Calculated properties

1. SrP3 in C2/m: DFT-r2SCAN ΔHf -0.78 eV atom⁻¹
2. NiGeO3 in R-3, no. 148: r2SCAN+U √⟨u²⟩ per Cartesian component for Ni at 298 K 0.061 angstrom, √⟨u²⟩ per Cartesian component for Ge at 298 K 0.054 angstrom, √⟨u²⟩ per Cartesian component for O at 298 K 0.064 angstrom
3. La6Al2GeS14 in P3, no. 143, n-type carriers: r2SCAN + SOC highest power factor normalised by the relaxation time at room temperature 11 ×10¹⁰ W/(m K² s), highest power factor normalised by the relaxation time at 600 K 15 ×10¹⁰ W/(m K² s), highest power factor normalised by the relaxation time at 900 K 15 ×10¹⁰ W/(m K² s)
4. Tc2P3 in C2/m, no. 12, hole carriers: HSE06 + SOC S (300 K, doping 1e+18 cm⁻³) 2 μV K⁻¹, S (300 K, doping 1e+19 cm⁻³) 2 μV K⁻¹, S (300 K, doping 1e+20 cm⁻³) 2 μV K⁻¹, S (300 K, doping 1e+21 cm⁻³) 1 μV K⁻¹
5. TiCuGe in Pnma, no. 62: DFT-r2SCAN per cent change in a-axis length for a unit-cell volume change of 1 per cent 0.40, Δb/b (%) per 1% ΔV/V 0.26, percent change in lattice parameter c per 1% change in volume 0.34
6. MnMo2O8 in P-1, no. 2, at 300 K: r2SCAN+U+rVV10 median group speed of heat-carrying modes in the direction of best heat conduction 3.2 km s⁻¹, median phonon lifetime (heat-carrying modes, κ_max direction) 14 ps
7. Sr2Mn3O8 in C2/m, at 600 K: r2SCAN+U cubic-to-harmonic force ratio in percent at classical thermal displacements 20, percentage contribution of four-phonon processes to the scattering of heat-carrying phonons 5, 100 × κC/(κP + κC) 8
8. TeS2O8 in C2/m: DFT-HSE06 ε∞ 3.34, RI 1.83, birefringence Δn 0.517, normal-incidence reflectivity from ε∞ 0.086, optical polarizability 15.3 Å³ per formula unit